DD-PBE0 on HSE06 geometries gives gallium replacing germanium next to silicon replacing germanium in rutile germanium dioxide [#136] (charge 0, spin 1/2, about Cs symmetry, nucleus: Ge with 6 O at 1.83 to 2.05 Å, 2.05 Å from the atom with the most spin) a nuclear quadrupole coupling constant CQ of ⁷³Ge of -25.8 MHz and an integrated spin magnetization in the atom's Voronoi volume of -0.007 electrons.